First-principles data

Compound & Space group & Theory & Density of states within about 0.2 eV of the Fermi energy [states/eV per atom] \\
\hline
orthorhombic CoAuSn$_{8}$ & C222 & WC & 0.386 \\